Simulation summary

Zn2SiO4-V (Imma), Pb substituting for Zn (site 3 of 3), 1 in 8 by r2SCAN → substitution energy 2.85 eV
HfZrSn2Se8 (P3m1, #156), substitutional Sb impurity at the Sn site (SbSn) (site 1 of 2), 1 of 6 replaced by r²SCAN+D3(BJ) → substitution energy 0.88 eV
SrZn5 (P6/mmm), Zr substituting for Sr, 1 in 6 by PET-OMat-S (machine-learned potential) → substitution energy 0.57 eV
HfZr2TaSe8 (C2/m, #12), substitutional Cl impurity at the Se site (ClSe) (site 4 of 4), 1 of 16 replaced by LDA (remark: doubtful: it includes the strain energy of another functional's geometry) → substitution energy -1.03 eV
Cd4STe3 (Pmm2), Sb substituting for Cd (next to 4 Te), 1 in 16 by r²SCAN+D3(BJ) (remark: doubtful) → substitution energy 2.67 eV
Mg9InSn2 (P4/mmm, #123), substitutional Pb impurity at the In site (PbIn), 1 of 4 replaced by r2SCAN → substitution energy 0.07 eV
Ti8C3N4 (C2/m, #12), substitutional Si impurity at the C site (SiC) (site 2 of 2), 1 of 6 replaced by MACE-MPA-0 (machine-learned potential) → substitution energy 3.43 eV
α-rhombohedral B, substitutional Sn dopant (SnB) (6-fold site), 1 of 48 replaced by r²SCAN+rVV10 → substitution energy 7.76 eV
La5Y3S8 (R-3m, #166), substitutional Ba impurity at the La site (BaLa) (site 1 of 3), 1 of 10 replaced by r2SCAN → substitution energy 0.73 eV
MgAgCuIn (F-43m, #216), substitutional Ga impurity at the In site (GaIn), 1 of 8 replaced by LDA (remark: doubtful: it includes the strain energy of another functional's geometry) → substitution energy -0.10 eV
Ba2Ag (P31m, #157), substitutional Pd impurity at the Ag site (PdAg) (site 1 of 2), 1 of 9 replaced by HSE06 → substitution energy -0.98 eV
MoIr2Rh (Cmcm, #63), substitutional Cu impurity at the Rh site (CuRh), 1 of 8 replaced by TM (remark: doubtful: it includes the strain energy of another functional's geometry) → substitution energy 1.09 eV
In4Ga3As3Sb4 (P1, #1), substitutional P impurity at the As site (PAs) (next to 4 In), 1 of 6 replaced by PET-MAD-S 1.6 (machine-learned potential) → substitution energy 0.07 eV
NaAu3TiTe4 (P-43m, #215), substitutional As impurity at the Te site (AsTe), 1 of 16 replaced by PET-OMat-S (machine-learned potential) → substitution energy 0.46 eV
Mg2SiO4 (P-3m1, #164), substitutional Fe impurity at the Si site (FeSi), 1 of 6 replaced by HSE06 (remark: doubtful: it includes the strain energy of another functional's geometry) → substitution energy 6.38 eV
PdGa5 (I4/mcm, #140), substitutional Au impurity at the Pd site (AuPd), 1 of 4 replaced by r²SCAN+rVV10 (remark: doubtful: it includes the strain energy of another functional's geometry) → substitution energy 1.31 eV